Relaxed structures from a DFT study of these cases:
- C on O's site with added H near the interface of amorphous Al2O3 on amorphous InGaZn4O7
- C on O's site near the interface of amorphous Al2O3 on amorphous InGaZn4O7

They can include metastable forms and reference structures, such as a clean host or a free molecule. Learned potentials proposed many of the starting structures, and made any amorphous part.

A periodic cell (Al52CGa11In11O154Zn44, charge +3, net moment 1 μB), relaxed in HSE06:
273
Lattice="11 0 0 0 11 0 0 0 25.5228" pbc="T T T"
O 2.156 0.294 0.035
Al 3.595 1.323 0.035
Zn 0.551 1.364 0.127
O 5.546 3.957 0.133
Zn 3.558 4.354 0.055
Zn 2.388 6.844 0.149
Al 10.63 4.622 0.302
O 8.528 7.647 0.304
In 7.319 5.698 0.445
Zn 10.563 7.903 0.362
Zn 5.083 8.626 0.383
Ga 6.636 0.505 0.484
O 6.984 9.721 0.639
O 3.196 8.777 0.721
Zn 8.607 2.384 1.331
O 2.964 5.604 1.435
O 6.028 7.133 1.464
O 3.953 1.881 1.683
O 10.426 1.681 1.802
O 7.719 4.125 1.933
O 6.857 1.449 2.081
O 10.719 4.589 2.12
O 0.784 7.672 2.098
In 7.766 8.43 2.106
In 5.636 3.219 2.265
Zn 4.428 6.488 2.437
Zn 1.303 5.797 2.542
Zn 2.36 8.906 2.507
Zn 10.793 0.048 2.751
O 9.466 9.612 2.902
Ga 3.077 0.956 3.052
Zn 0.363 2.9 3.124
O 1.692 10.664 3.084
O 4.787 4.809 3.343
O 8.805 6.881 3.522
Zn 10.541 8.014 3.521
In 8.901 4.731 3.575
O 3.672 7.877 3.607
O 4.472 10.848 3.611
Zn 6.238 0.704 3.751
O 2.144 2.445 3.761
O 7.047 9.052 3.918
Zn 5.064 9.029 4.363
O 5.146 2.337 4.452
O 1.82 5.483 4.464
Ga 8.773 10.257 4.575
O 10.277 3.532 4.715
In 3.359 3.844 4.711
O 10.348 0.339 4.783
O 7.358 4.327 4.844
Zn 5.808 5.502 4.903
Ga 7.883 7.619 5.045
O 0.744 8.36 4.995
Zn 2.483 7.32 5.103
O 7.561 0.503 5.156
Zn 1.07 10.381 5.232
Zn 4.421 0.693 5.571
O 6.285 7.139 5.683
O 8.98 8.885 5.829
Zn 9.592 1.75 5.936
In 0.384 4.874 5.921
O 2.591 0.376 6.013
O 9.162 6.186 6.076
O 5.071 9.824 6.137
In 6.471 3.062 6.201
O 4.659 4.49 6.17
O 1.888 3.669 6.724
O 3.327 7.807 6.767
Zn 6.689 10.817 6.849
Zn 1.69 1.721 6.936
In 10.73 8.247 6.898
O 5.482 1.44 7.127
O 8.239 2.252 7.243
C 8.838 5.627 7.168
Zn 5.381 8.172 7.189
Zn 3.057 9.735 7.262
O 0.991 9.78 7.345
O 0.75 6.415 7.38
O 10.892 1.589 7.537
O 9.669 4.713 7.552
Zn 4.763 5.022 8.028
O 6.462 4.11 8.232
Zn 2.591 6.896 8.251
O 6.807 9.6 8.335
Zn 9.821 2.817 8.543
Zn 7.295 5.92 8.46
O 5.516 6.783 8.527
Zn 4.296 1.202 8.638
Ga 2.044 3.822 8.592
Zn 0.286 10.998 8.649
Zn 7.018 2.377 8.846
O 2.62 2.123 8.938
O 3.945 10.316 8.913
Zn 10.78 5.826 9.005
O 3.165 5.135 9.151
In 8.457 8.803 9.265
O 0.415 4.021 9.462
O 9.695 10.409 9.642
O 2.427 7.761 9.906
O 5.78 1.401 9.995
Zn 5.775 10.243 10.026
O 8.679 2.288 10.118
O 7.685 7.081 10.162
O 1.293 0.005 10.31
O 10.569 7.076 10.366
Zn 5.632 7.282 10.389
In 2.954 9.637 10.678
Ga 8.702 0.518 10.793
In 2.214 1.715 11.068
O 7.426 10.273 11.131
Ga 1.207 7.302 11.17
O 4.888 8.872 11.225
Zn 3.527 5.127 11.261
O 6.579 3.87 11.427
Zn 10.89 10.071 11.443
Ga 5.393 2.427 11.463
O 3.729 3.199 11.521
Ga 8.347 3.533 11.49
Zn 0.431 4.393 11.476
O 9.543 4.875 11.7
Zn 8.98 6.964 11.676
O 3.598 0.332 11.812
O 5.005 6.184 11.927
O 1.751 5.751 12.077
O 1.272 8.877 12.082
O 9.838 0.501 12.199
O 0.76 2.658 12.211
O 9.447 8.68 12.566
Zn 6.431 5.304 12.853
O 8.435 2.522 13.039
Zn 4.763 7.888 12.979
Zn 7.802 9.639 12.985
O 5.662 1.574 13.166
Ga 10.237 1.996 13.242
Al 4.153 0.497 13.448
O 8.033 6.253 13.541
Zn 0.022 8.592 13.693
Zn 9.701 5.329 13.775
O 3.034 7.521 13.87
Zn 4.309 3.248 14.138
Al 2.03 6.062 14.062
O 6.412 8.356 14.058
Ga 7.05 2.354 14.24
Zn 1.616 2.657 14.209
O 2.727 4.409 14.243
O 0.22 6.663 14.185
O 3.222 1.633 14.29
O 4.253 9.944 14.337
O 10.483 3.72 14.368
O 6.184 4.045 14.365
O 0.245 1.231 14.492
O 7.242 10.674 14.581
Al 7.6 7.315 14.947
O 1.247 9.605 14.867
Al 2.867 8.892 14.957
Al 5.833 9.758 15.236
Al 0.372 10.963 15.617
O 7.784 1.863 15.842
O 9.1 7.793 15.8
Al 8.123 0.156 16.02
O 4.322 5.682 16
O 1.785 6.004 15.957
Al 0.146 6.722 16.03
O 9.705 10.393 15.97
Al 10.739 3.76 16.102
Al 5.88 4.78 16.085
O 4.591 3.234 16.183
Al 2.937 4.443 16.158
O 6.796 6.378 16.172
O 1.473 3.247 16.258
O 5.347 0.153 16.54
O 10.087 5.403 16.547
O 3.187 8.383 16.599
O 6.427 8.899 16.671
O 7.375 4.156 16.998
Al 9.721 8.936 16.984
O 0.876 0.525 17.118
Al 4.836 1.765 17.131
O 0.324 8.176 17.072
O 9.829 2.883 17.253
Al 3.512 6.497 17.406
Al 1.6 1.991 17.543
Al 8.568 5.33 17.545
Al 7.94 2.535 17.568
Al 6.425 7.442 17.764
Al 1.912 8.632 17.831
O 7.727 10.993 17.756
O 3.27 1.514 17.931
O 3.041 4.737 17.921
Al 6.077 10.228 17.967
O 6.154 2.325 18.233
O 5.033 6.53 18.408
O 7.789 6.585 18.525
O 2.413 7.182 18.626
O 9.464 9.415 18.674
O 2.203 10.012 18.843
O 1.079 2.939 18.93
O 5.949 8.797 19.041
O 8.782 1.888 19.104
Al 10.189 3.058 19.109
O 9.17 4.567 19.105
Al 3.304 0.323 19.24
O 5.064 0.102 19.312
Al 8.926 0.125 19.252
Al 2.484 4.183 19.464
Al 5.711 3.103 19.732
O 3.908 3.11 20.083
O 6.434 4.695 20.059
O 1.121 5.277 20.069
Al 8.164 5.622 20.133
Al 5.175 5.937 20.064
Al 9.98 8.508 20.078
O 0.704 8.394 20.155
O 10.654 0.224 20.272
Al 1.999 6.947 20.321
Al 1.168 10.127 20.412
O 9.277 7.014 20.466
Al 5.008 8.657 20.537
O 3.556 5.587 20.63
O 7.736 10.796 20.573
Al 6.079 0.336 20.833
O 2.425 0.423 20.783
O 10.516 3 20.956
O 3.283 8.348 20.957
O 5.849 2.049 21.145
O 5.83 7.177 21.171
Al 0.562 4.332 21.41
Al 10.729 1.396 21.675
O 9.495 9.178 21.676
O 5.288 9.977 21.66
Al 4.182 2.61 21.814
O 8.365 5.524 22.001
O 2.171 3.747 22.056
O 1.808 6.627 22.123
Al 8.995 7.274 22.191
Al 8.368 10.465 22.246
O 0.937 10.06 22.356
O 9.229 1.087 22.548
Al 3.263 5.345 22.482
Al 2.328 0.309 22.571
Al 2.935 8.086 22.709
O 3.927 1.144 22.787
O 4.655 4.056 22.775
O 6.816 0.31 23.017
O 1.044 1.601 22.966
O 10.788 4.801 22.952
Al 5.928 7.242 23.033
O 4.17 6.857 23.15
O 7.62 7.876 23.063
Al 8.959 4.546 23.285
O 10.393 7.48 23.29
Al 10.585 9.303 23.349
O 7.537 3.356 23.366
Al 5.05 10.574 23.375
Al 7.883 1.641 23.532
O 3.243 9.848 23.486
Al 0.779 6.352 23.615
Al 1.629 3.273 23.77
Al 5.996 4.168 23.89
O 8.922 9.904 23.93
O 2.293 5.111 24.095
O 6.436 5.843 24.084
O 5.762 8.862 24.117
O 1.885 7.884 24.173
Al 7.675 8.843 24.584
O 2.985 2.723 24.779
Al 2.096 9.56 24.981
O 5.036 0.402 25.093
O 0.376 3.205 25.104
O 9.031 4.76 25.062
O 0.272 9.552 25.062
O 8.001 1.475 25.262
O 0.356 6.154 25.41

A periodic cell (Al52CGa11In11O154Zn44, charge +3, net moment 1 μB), relaxed in HSE06:
273
Lattice="11 0 0 0 11 0 0 0 25.5228" pbc="T T T"
O 2.153 0.275 0.019
Al 3.59 1.302 0.026
Zn 0.537 1.334 0.093
O 5.541 3.938 0.132
Zn 3.558 4.332 0.062
Zn 2.398 6.813 0.118
Al 10.621 4.606 0.285
O 8.527 7.625 0.318
In 7.304 5.671 0.446
Zn 10.568 7.891 0.378
Zn 5.082 8.61 0.386
Ga 6.627 0.483 0.483
O 6.98 9.7 0.638
O 3.192 8.754 0.715
Zn 8.606 2.342 1.327
O 2.949 5.589 1.429
O 6.031 7.114 1.482
O 3.96 1.838 1.678
O 10.423 1.627 1.771
O 7.705 4.084 1.921
O 6.862 1.408 2.087
O 10.711 4.558 2.099
O 0.761 7.65 2.11
In 7.772 8.419 2.107
In 5.627 3.175 2.276
Zn 4.412 6.469 2.434
Zn 1.284 5.777 2.525
Zn 2.349 8.875 2.501
Zn 10.79 0.006 2.745
O 9.483 9.558 2.899
Ga 3.089 0.917 3.051
Zn 0.365 2.846 3.081
O 1.695 10.637 3.084
O 4.744 4.77 3.321
In 8.897 4.66 3.551
O 3.644 7.849 3.604
Zn 10.538 7.97 3.557
O 4.478 10.81 3.633
O 2.148 2.416 3.739
O 8.842 6.806 3.657
Zn 6.254 0.651 3.761
O 7.088 9.079 3.912
O 5.169 2.314 4.435
Zn 5.074 8.955 4.396
O 1.759 5.466 4.467
O 10.247 3.409 4.64
Ga 8.766 10.203 4.577
In 3.314 3.836 4.702
O 10.343 0.281 4.781
O 7.341 4.357 4.833
Zn 5.77 5.489 4.863
O 0.746 8.35 5.018
Zn 2.47 7.298 5.107
Ga 7.822 7.579 5.079
O 7.58 0.478 5.179
Zn 1.083 10.378 5.221
O 6.093 7.233 5.478
Zn 4.423 0.676 5.566
O 8.968 8.823 5.843
Zn 9.577 1.731 5.894
In 0.294 4.856 5.885
O 2.587 0.39 6.015
O 4.634 4.479 6.146
In 6.459 3.063 6.169
O 5.059 9.81 6.162
O 8.446 6.288 6.618
O 1.824 3.688 6.697
O 3.289 7.802 6.784
Zn 1.668 1.725 6.939
C 9.286 5.407 6.88
In 10.746 8.269 6.915
Zn 6.677 10.8 6.855
O 5.493 1.44 7.115
O 8.253 2.329 7.201
Zn 5.333 8.132 7.17
Zn 3.051 9.748 7.273
O 0.692 6.436 7.45
O 0.985 9.808 7.365
O 10.864 1.61 7.532
Zn 4.747 5.059 7.985
O 9.191 4.928 8.096
O 6.426 4.108 8.221
Zn 2.522 6.915 8.272
O 6.83 9.632 8.37
Zn 9.818 2.883 8.519
O 5.559 6.784 8.513
Zn 4.292 1.222 8.623
Ga 2.03 3.852 8.562
Zn 0.255 0.03 8.659
Zn 7.287 5.761 8.749
Zn 7.03 2.368 8.807
O 2.614 2.15 8.904
O 3.948 10.336 8.913
O 3.159 5.156 9.124
Zn 10.741 5.857 9.093
In 8.504 8.767 9.161
O 0.417 4.038 9.451
O 9.679 10.393 9.659
O 2.458 7.769 9.942
O 5.773 1.435 9.97
Zn 5.797 10.28 10.042
O 8.678 2.298 10.094
O 7.707 7.103 10.173
O 1.293 0.03 10.299
O 10.581 7.141 10.431
Zn 5.602 7.34 10.361
In 2.958 9.671 10.677
Ga 8.699 0.532 10.795
In 2.219 1.742 11.044
Zn 3.536 5.151 11.24
Ga 1.232 7.335 11.211
O 4.892 8.906 11.231
O 7.376 10.384 11.214
Ga 5.405 2.455 11.444
O 6.6 3.9 11.401
Zn 10.891 10.083 11.445
O 3.739 3.225 11.497
Ga 8.365 3.533 11.477
Zn 0.446 4.407 11.478
O 9.556 4.885 11.686
Zn 8.987 7.023 11.71
O 3.6 0.365 11.805
O 5.02 6.21 11.901
O 1.766 5.763 12.083
O 1.29 8.919 12.104
O 9.876 0.548 12.169
O 0.787 2.681 12.219
O 9.447 8.733 12.599
Zn 6.44 5.323 12.837
O 8.441 2.537 13.036
Zn 4.77 7.904 12.976
Zn 7.789 9.678 12.999
O 5.661 1.611 13.156
Ga 10.251 2.018 13.239
Al 4.161 0.516 13.44
O 8.043 6.277 13.528
Zn 0.024 8.621 13.71
Zn 9.71 5.343 13.761
O 3.042 7.532 13.869
Zn 4.321 3.258 14.133
Al 2.04 6.071 14.066
O 6.412 8.369 14.062
Ga 7.057 2.372 14.236
Zn 1.63 2.661 14.207
O 2.737 4.417 14.244
O 0.228 6.681 14.181
O 3.235 1.641 14.301
O 4.255 9.959 14.329
O 10.485 3.736 14.364
O 6.193 4.068 14.356
O 0.246 1.249 14.499
O 7.228 10.695 14.595
Al 7.603 7.33 14.945
O 1.253 9.623 14.881
Al 2.872 8.907 14.955
Al 5.826 9.769 15.244
Al 0.371 10.98 15.623
O 7.784 1.877 15.842
O 9.103 7.803 15.798
Al 8.122 0.169 16.025
O 4.325 5.689 16.001
O 1.788 6.01 15.956
Al 0.149 6.73 16.027
O 9.704 10.404 15.97
Al 10.742 3.769 16.098
Al 5.885 4.79 16.08
O 4.601 3.241 16.179
Al 2.944 4.446 16.156
O 6.802 6.387 16.167
O 1.476 3.254 16.256
O 5.339 0.155 16.547
O 10.09 5.412 16.544
O 3.191 8.391 16.596
O 6.422 8.903 16.674
O 7.375 4.165 16.996
Al 9.723 8.945 16.982
O 0.868 0.537 17.127
Al 4.837 1.771 17.127
O 0.326 8.183 17.069
O 9.831 2.893 17.25
Al 3.512 6.501 17.405
Al 1.601 2 17.543
Al 8.57 5.337 17.542
Al 7.941 2.547 17.567
Al 6.424 7.446 17.763
Al 1.914 8.636 17.825
O 7.724 10.994 17.757
O 3.27 1.518 17.929
O 3.045 4.737 17.92
Al 6.074 10.231 17.97
O 6.154 2.327 18.231
O 5.031 6.535 18.408
O 7.786 6.586 18.525
O 2.409 7.184 18.62
O 9.463 9.416 18.673
O 2.201 10.014 18.84
O 1.08 2.943 18.931
O 5.949 8.799 19.044
O 8.785 1.888 19.098
Al 10.19 3.06 19.105
O 9.167 4.567 19.102
Al 3.302 0.326 19.239
O 5.06 0.103 19.316
Al 8.923 0.126 19.25
Al 2.486 4.185 19.464
Al 5.708 3.097 19.732
O 3.904 3.101 20.083
O 6.43 4.69 20.055
O 1.116 5.276 20.065
Al 8.158 5.618 20.129
Al 5.171 5.931 20.061
Al 9.975 8.505 20.076
O 0.7 8.392 20.154
O 10.65 0.221 20.274
Al 1.991 6.945 20.315
Al 1.164 10.125 20.409
O 9.276 7.007 20.463
Al 5.004 8.649 20.535
O 3.552 5.576 20.625
O 7.735 10.795 20.571
Al 6.077 0.328 20.838
O 2.421 0.418 20.784
O 10.512 2.996 20.954
O 3.278 8.337 20.952
O 5.847 2.044 21.146
O 5.825 7.169 21.17
Al 0.556 4.33 21.406
Al 10.724 1.392 21.675
O 9.488 9.17 21.674
O 5.284 9.966 21.658
Al 4.179 2.597 21.812
O 8.355 5.518 21.994
O 2.162 3.741 22.055
O 1.802 6.617 22.119
Al 8.99 7.266 22.187
Al 8.365 10.459 22.245
O 0.932 10.05 22.357
Al 3.256 5.334 22.479
Al 2.324 0.297 22.571
O 9.225 1.081 22.551
Al 2.929 8.076 22.703
O 3.922 1.133 22.788
O 4.646 4.045 22.773
O 10.777 4.799 22.945
O 6.81 0.299 23.008
O 1.04 1.59 22.966
Al 5.922 7.23 23.032
O 4.162 6.846 23.147
O 7.617 7.857 23.069
Al 8.948 4.539 23.277
O 10.386 7.472 23.286
O 7.527 3.347 23.36
Al 10.579 9.292 23.351
Al 5.045 10.556 23.372
Al 7.872 1.633 23.527
O 3.241 9.832 23.48
Al 0.767 6.345 23.608
Al 1.627 3.262 23.768
Al 5.986 4.154 23.889
O 8.915 9.892 23.931
O 2.291 5.101 24.094
O 6.422 5.83 24.086
O 5.758 8.846 24.117
O 1.877 7.873 24.165
Al 7.673 8.825 24.586
O 2.979 2.709 24.783
Al 2.093 9.541 24.976
O 5.032 0.379 25.087
O 0.366 3.187 25.09
O 9.02 4.752 25.054
O 0.267 9.539 25.064
O 7.983 1.459 25.254
O 0.35 6.141 25.403

A periodic cell (Al52CGa11In11O154Zn44, charge +2), relaxed in HSE06:
273
Lattice="11 0 0 0 11 0 0 0 25.5228" pbc="T T T"
O 2.142 0.298 0.003
Al 3.586 1.321 0.034
Zn 0.542 1.372 0.136
O 5.54 3.958 0.135
Zn 3.553 4.348 0.076
Zn 2.373 6.84 0.148
Al 10.617 4.624 0.305
O 8.514 7.639 0.284
Zn 10.551 7.903 0.397
Zn 5.066 8.611 0.378
Ga 6.624 0.502 0.484
In 7.297 5.681 0.455
O 6.974 9.718 0.617
O 3.177 8.774 0.72
Zn 8.593 2.375 1.338
O 2.941 5.604 1.435
O 6 7.122 1.448
O 3.947 1.864 1.68
O 10.413 1.677 1.792
O 7.707 4.111 1.931
O 6.85 1.429 2.084
O 10.707 4.584 2.117
O 0.744 7.669 2.125
In 7.757 8.425 2.08
In 5.628 3.199 2.308
Zn 4.407 6.482 2.446
Zn 2.335 8.896 2.513
Zn 1.284 5.798 2.557
Zn 10.797 0.041 2.745
O 9.449 9.621 2.86
Ga 3.065 0.948 3.061
Zn 0.348 2.891 3.124
O 1.684 10.659 3.055
O 4.756 4.802 3.341
O 8.768 6.867 3.469
In 8.891 4.724 3.581
O 3.635 7.863 3.61
Zn 10.506 8.029 3.571
O 4.452 10.827 3.612
Zn 6.22 0.668 3.749
O 2.131 2.444 3.739
O 6.995 9.056 3.861
O 5.117 2.322 4.419
Zn 5.04 9.005 4.355
O 1.81 5.466 4.463
Ga 8.756 10.272 4.533
O 10.265 3.517 4.707
In 3.339 3.82 4.73
O 10.339 0.343 4.765
O 7.319 4.264 4.793
Zn 5.795 5.469 4.895
Ga 7.848 7.62 4.986
O 0.713 8.339 5.043
O 7.546 0.5 5.148
Zn 2.44 7.313 5.119
Zn 1.023 10.357 5.289
Zn 4.416 0.654 5.572
O 6.26 7.124 5.633
O 8.991 8.857 5.689
Zn 9.592 1.74 5.942
In 0.381 4.853 5.923
O 2.582 0.369 5.986
O 9.135 6.11 6.006
O 5.11 9.795 6.134
In 6.468 3.037 6.205
O 4.658 4.467 6.175
O 1.889 3.627 6.706
O 3.318 7.809 6.764
Zn 6.697 10.807 6.877
Zn 1.692 1.67 6.988
In 10.687 8.231 6.99
O 5.466 1.421 7.093
C 8.828 5.587 7.118
O 8.238 2.246 7.239
Zn 5.337 8.137 7.152
Zn 3.023 9.733 7.281
O 0.994 9.797 7.343
O 0.809 6.366 7.37
O 10.877 1.56 7.55
O 9.686 4.705 7.537
Zn 4.781 5.013 8.033
O 6.472 4.099 8.229
Zn 2.601 6.883 8.255
Zn 7.318 5.908 8.445
O 6.917 9.674 8.408
O 5.535 6.785 8.501
Zn 4.307 1.183 8.631
Zn 9.843 2.817 8.559
Ga 2.055 3.821 8.573
Zn 0.215 10.954 8.675
O 2.627 2.119 8.927
Zn 7.051 2.38 8.863
In 8.674 8.663 8.866
O 3.976 10.298 8.888
Zn 10.799 5.839 8.981
O 3.183 5.122 9.15
O 0.431 4.014 9.454
O 9.645 10.354 9.725
O 2.467 7.76 9.911
O 5.76 1.434 9.958
O 8.702 2.285 10.12
O 7.737 7.126 10.085
Zn 5.903 10.24 10.06
O 1.316 10.993 10.285
O 10.645 6.982 10.439
Zn 5.722 7.316 10.363
In 3.001 9.65 10.653
Ga 8.703 0.506 10.845
In 2.209 1.714 11.055
Ga 1.274 7.294 11.197
O 4.931 8.878 11.211
Zn 3.574 5.118 11.255
O 6.591 3.847 11.443
Zn 10.894 10.043 11.412
O 7.266 10.611 11.415
Ga 5.403 2.402 11.462
O 3.741 3.19 11.532
Ga 8.36 3.514 11.496
Zn 0.439 4.423 11.459
Zn 8.987 7.034 11.612
O 9.544 4.861 11.707
O 3.598 0.342 11.82
O 5.05 6.196 11.897
O 1.806 5.74 12.103
O 1.293 8.88 12.087
O 9.935 0.532 12.181
O 0.796 2.692 12.223
O 9.437 8.705 12.584
Zn 6.457 5.304 12.843
Zn 4.788 7.892 12.956
Zn 7.799 9.672 13.02
O 8.453 2.511 13.056
O 5.635 1.615 13.207
Ga 10.266 2.012 13.238
Al 4.145 0.507 13.459
O 8.04 6.273 13.533
Zn 9.717 5.358 13.733
Zn 0.03 8.606 13.681
O 3.062 7.527 13.871
Zn 4.327 3.232 14.128
Al 2.06 6.065 14.059
O 6.409 8.365 14.077
Ga 7.064 2.361 14.246
Zn 1.63 2.683 14.201
O 0.247 6.679 14.192
O 3.209 1.624 14.323
O 2.759 4.414 14.261
O 4.256 9.955 14.345
O 10.497 3.759 14.364
O 6.207 4.06 14.375
O 0.237 1.282 14.539
O 7.237 10.683 14.631
Al 7.608 7.322 14.939
O 1.253 9.623 14.866
Al 2.874 8.903 14.95
Al 5.828 9.764 15.251
Al 0.384 10.982 15.621
O 9.092 7.815 15.806
O 7.786 1.877 15.862
Al 8.132 0.171 16.043
O 4.342 5.69 16.013
O 1.816 6.018 15.968
Al 0.174 6.725 16.031
O 9.716 10.414 15.988
Al 10.745 3.775 16.095
Al 5.896 4.79 16.079
O 4.598 3.239 16.185
Al 2.964 4.438 16.162
O 6.823 6.384 16.182
O 1.48 3.265 16.267
O 5.333 0.159 16.561
O 10.102 5.422 16.56
O 3.187 8.396 16.598
O 6.393 8.9 16.691
O 7.378 4.169 17.009
Al 9.73 8.947 16.982
O 0.894 0.525 17.129
Al 4.837 1.773 17.135
O 0.332 8.185 17.071
O 9.839 2.897 17.253
Al 3.504 6.505 17.399
Al 1.603 2.003 17.542
Al 8.566 5.356 17.538
Al 7.946 2.556 17.574
Al 6.42 7.449 17.771
Al 1.917 8.645 17.828
O 7.722 10.983 17.77
O 3.272 1.53 17.943
O 3.053 4.74 17.929
Al 6.067 10.231 17.977
O 6.156 2.332 18.24
O 5.023 6.548 18.415
O 7.781 6.593 18.539
O 2.407 7.19 18.624
O 9.472 9.418 18.677
O 1.082 2.943 18.935
O 2.206 10.015 18.854
O 8.79 1.89 19.098
Al 10.192 3.069 19.104
O 9.163 4.572 19.101
O 5.955 8.806 19.061
Al 3.3 0.334 19.247
O 5.057 0.109 19.325
Al 8.922 0.126 19.253
Al 2.483 4.187 19.467
Al 5.706 3.104 19.737
O 3.903 3.11 20.092
O 6.426 4.697 20.06
O 1.115 5.282 20.066
Al 8.159 5.624 20.131
Al 5.166 5.939 20.062
Al 9.98 8.508 20.079
O 0.703 8.398 20.165
O 10.651 0.229 20.278
Al 1.994 6.951 20.32
Al 1.164 10.132 20.419
O 9.285 7.009 20.466
Al 5.003 8.656 20.543
O 3.548 5.586 20.63
O 7.733 10.804 20.576
Al 6.075 0.336 20.843
O 2.418 0.426 20.792
O 10.51 3.007 20.954
O 3.278 8.345 20.961
O 5.847 2.052 21.152
O 5.819 7.174 21.174
Al 0.553 4.34 21.41
Al 10.723 1.404 21.677
O 9.488 9.179 21.672
O 5.281 9.976 21.664
Al 4.18 2.607 21.819
O 8.353 5.528 21.998
O 2.16 3.753 22.058
O 1.799 6.626 22.122
Al 8.988 7.277 22.187
Al 8.366 10.468 22.247
O 0.927 10.064 22.366
O 9.222 1.094 22.55
Al 3.252 5.343 22.485
Al 2.317 0.312 22.581
Al 2.928 8.083 22.711
O 3.92 1.144 22.79
O 4.646 4.056 22.777
O 10.773 4.807 22.949
O 6.81 0.309 23.014
O 1.037 1.609 22.964
Al 5.92 7.238 23.033
O 7.609 7.883 23.051
O 4.161 6.852 23.152
Al 8.944 4.553 23.287
O 10.384 7.48 23.284
O 7.526 3.358 23.363
Al 10.577 9.299 23.358
Al 5.04 10.566 23.378
Al 7.873 1.644 23.533
O 3.236 9.842 23.484
Al 0.766 6.354 23.616
Al 1.623 3.279 23.774
Al 5.985 4.168 23.895
O 8.915 9.904 23.927
O 2.282 5.112 24.097
O 6.435 5.841 24.079
O 5.748 8.854 24.111
O 1.875 7.882 24.169
Al 7.666 8.84 24.578
O 2.981 2.727 24.781
Al 2.083 9.556 24.98
O 5.025 0.397 25.088
O 0.369 3.211 25.102
O 9.02 4.761 25.062
O 0.261 9.54 25.07
O 7.986 1.476 25.26
O 0.342 6.158 25.409
